DFT results

## Cu-Al compound Cu3Al2 (space group C2/m), (001) face, 4.3 Å film
DFT (PBE) results
mean density of states in a window of roughly ±0.2 eV centred on EF: 0.452 states/eV per atom